DFT results

| crystal | space group | system | method | remark | result |
|---|---|---|---|---|---|
| monoclinic HfO2 | P21/c | Si on Hf's site next to a vacancy of O, charge -1, spin 1/2, on the O site with 3 Hf at a mean 2.08 Å, about C1 symmetry, nucleus: O with 3 Hf at 2.06 to 2.11 Å, 2.83 Å from the atom with the most spin | r2SCAN on HSE06 geometries | - | CQ(¹⁷O) 1.07 MHz; spin density integrated over the atom's Voronoi cell 0.044 electrons |
| α-quartz SiO2 | No. 154 | As dopant on a Si site adjacent to a P dopant on a Si site (As_Si–P_Si), charge -1, spin 1/2, about C1 symmetry, nucleus: O with 1 Si at 1.58 Å and 1 As at 2.07 Å, 2.07 Å from the atom with the most spin | HSE06 | this charge is never the stable one; the sign means little, as η is near 1 | CQ(¹⁷O) 2.61 MHz; EFG asymmetry parameter η 0.95 |